Simulation summary

r2SCAN+rVV10 predicts that a free-standing ($\bar{1}$01) slab of monoclinic (P21/c) ZrO$_{2}$ with 8 cation layers (1×2 lateral cell, bare surfaces) (remark: the same calculation in HSE06 missed its lab check; the k-mesh can miss a band edge) has an ionisation energy (from the bulk band edge, mean of both faces) of 6.67 eV. r2SCAN+rVV10 predicts that an isolated slab with 6 metal-atom layers built from bulk antipolar Pbca HfO$_{2}$ in the (001) orientation (indices for (a, b, c) = (10.0, 5.2, 5.0) Å, substitutional NH on O sites, 2 per 52 Å² on each side) (remark: the same calculation in HSE06 missed its lab check; sensitive to the arrangement of H; the k-mesh can miss a band edge) has an ionisation energy (from the bulk band edge, mean of both faces) of 6.83 eV. r2SCAN+rVV10 gives a free-standing (001) slab of polar orthorhombic (Pca21) Hf$_{0.5}$Zr$_{0.5}$O$_{2}$ with 6 cation layers (P along c, Hf and Zr ordered on alternate planes, F⁻ adsorption on the positive side and F-for-O substitution on the negative side, 1 of each per 26 Å²) (remark: not checked against measurements; the k-mesh can miss a band edge) an ionisation energy (polarization's positive face) of 6.41 eV, an ionisation energy (polarization's negative face) of 7.34 eV, an electron affinity (polarization's positive face) of 2.69 eV, an electron affinity (polarization's negative face) of 3.62 eV and a computed band gap (counting any surface states) of 3.7 eV.